compound, space group, case, functional, remark, result
La2Ni2Se(11-28) slab, "P63/mmc, hexagonal", -, DFT (r2SCAN), -, work function φ 2.86 eV
Tm3Ru2Ge3(010) slab, "Cmcm, orthorhombic", -, DFT (r2SCAN), -, surface energy σ 1.13 J/m2
BaCa4O5, "I4/m, tetragonal", face: (0 0 1), DFT (r2SCAN), -, average surface energy of the equilibrium crystal shape 0.57 J/m2; fractional area of the dominant set of symmetry-equivalent faces on the Wulff polyhedron 63 %; flatness of the equilibrium crystal shape 1.13; elongation of the equilibrium crystal shape 1; sphericity of the equilibrium crystal shape 0.81; energy of formation for a particle 5 nanometres in size -2.952 eV/atom
LaY2O4(10-11) slab, "R-3m, rhombohedral", -, DFT (r2SCAN), -, r2SCAN molecular adsorption energy of H2 -0.35 eV
FeCoSi2(10-1) slab, "P21, monoclinic", -, DFT (r2SCAN), -, surface energy σ 2.17 J/m2
CdSiAs2, Pna21, -, DFT (r2SCAN), -, bulk modulus 68 GPa
Ba3PdHf2O9, P-3m1, -, r2SCANh, -, average volume per atom 13.8 Å^3/atom
Ba2SrSi4, P42/mnm, (101) surface, DFT (r2SCAN), -, surface energy σ 0.63 J/m2
Pr4NiSb4, "P-43m, cubic", -, DFT (r2SCAN), -, average volume per atom 30.2 Å^3/atom
AgB3O5, "P212121, orthorhombic", -, DD-r2SCANH with spin-orbit coupling, -, offset of the lowest direct gap above the band gap computed with DD-r²SCANH 0.00 eV
CrB-type ZrAl(130) slab, -, -, DFT (r2SCAN), -, work function φ 4.09 eV
Cu2AuTaTe4, P-42m, -, HSE06 with spin-orbit coupling, -, calculated band gap 1.29 eV
CaPd2B(10-11) slab, "P6222, hexagonal", -, DFT (r2SCAN), -, surface energy σ 1.27 J/m2
Ag3Al5S9, Cc, -, hybrid DFT (HSE06), -, calculated E_g (direct) 3.09 eV
Bi2SF4, "Cmc21, orthorhombic", -, r2SCAN+rVV10, -, bulk modulus 52 GPa
Sr2Ag(BO3)2, "C2/m, monoclinic", -, DFT (r2SCAN), -, average volume per atom 12.6 Å^3/atom
Rh2ZnGa(110) slab, "Fm-3m, cubic", -, DFT (r2SCAN), -, work function φ 4.75 eV
Cs2GeO3, "Cmcm, orthorhombic", "ion: Cu, by: interstitial, directions: 1", "HSE06 (on a learned potential's structures, which DFT didn't relax again where its forces were small, with any size correction from that potential's own relaxations, and in HSE06's lattice)", here with no correction for the supercell's size, HSE06 migration barrier of interstitial Cu along the lowest-energy path 0.76 eV
Ba3Si, "Cmcm, orthorhombic", -, r2SCAN+rVV10, -, theoretical density 4.02 g cm⁻³; E_compound − E_competing phases 52 meV/atom; cohesion energy 3.18 eV/atom
PbAu7TcSb7F48, P1, -, r2SCAN+rVV10, -, modulus of rigidity (G) 7 GPa; elastic modulus 20 GPa
GdHO, "F-43m, cubic", -, hybrid DFT (HSE06), -, calculated E_g (direct) 4.88 eV; calculated E_g (with SOC) 4.68 eV
InRh12Sb10Se13, "P1, triclinic", -, r2SCAN+rVV10, -, theoretical density 8.41 g cm⁻³; E_compound − E_competing phases 26 meV/atom; cohesion energy 4.38 eV/atom; density of states at the Fermi energy 0.18 per eV per atom
TlY3O6, "R-3, rhombohedral", -, DFT (r2SCAN), -, net magnetization 0.00 μ_B/atom
Bi2Cd3O6, "P-1, triclinic", -, DFT (r2SCAN), -, ΔH_f -1.18 eV/atom